Simulation summary

* manganese mononitride (MnN) (space group No. 87), (101) surface plane, 8.3 Å slab: DFT (PBEsol) avg. NN distance r_NN 1.772 angstrom, slab thickness between the outermost nuclei 7.204 angstrom, shortest interatomic distance d_min 1.737 angstrom
* Ga4AlAs3Sb2 (space group R3m), (11-20) surface, 4.1 Å film: DFT (r2SCAN) avg. NN distance r_NN 2.462 angstrom, slab thickness between the outermost nuclei 2.994 angstrom, shortest interatomic distance d_min 2.390 angstrom
* SrGeF, (11-20) film, around 8 Å in thickness, indices relative to the ordered structure's axes, outermost Ge exchanged for Sn: DFT (PBEsol) avg. NN distance r_NN 2.477 angstrom, distance between the outermost atomic planes 7.098 angstrom, first-neighbor distance from a substitutional site to the film's host atoms 2.695 angstrom
* Cu7Zn2(10-10) surface (space group No. 189), 18.0 Å slab: DFT (r2SCAN) avg. NN distance r_NN 2.455 angstrom, slab thickness between the outermost nuclei 16.38 angstrom, shortest interatomic distance d_min 2.416 angstrom
* CaYZn4(100) surface (space group No. 71), 8.8 Å slab: DFT (r2SCAN) avg. NN distance r_NN 2.678 angstrom, slab thickness between the outermost nuclei 6.639 angstrom, shortest interatomic distance d_min 2.439 angstrom
* pucherite (BVO), (010) surface plane, 17.8 Å slab: hybrid DFT (HSE06) avg. NN distance r_NN 1.797 angstrom, slab thickness between the outermost nuclei 16.63 angstrom, shortest interatomic distance d_min 1.630 angstrom
* NbRhSb(110) surface (space group No. 216), 10.9 Å slab: DFT (r2SCAN) avg. NN distance r_NN 2.596 angstrom, slab thickness between the outermost nuclei 9.137 angstrom, shortest interatomic distance d_min 2.461 angstrom
* Zr2MoGe6(001) surface (space group No. 21), 6.9 Å slab: DFT (r2SCAN) avg. NN distance r_NN 2.691 angstrom, slab thickness between the outermost nuclei 4.588 angstrom, shortest interatomic distance d_min 2.662 angstrom